## magnesium cadmium zinc selenide (Mg2Cd3ZnSe6) (space group Cm), V_{Mg}^{0} (site 2 of 2), 36-site supercell, all Δμ = 0 relative to the elemental phases
DFT-r2SCAN results
energy of formation: 5.37 eV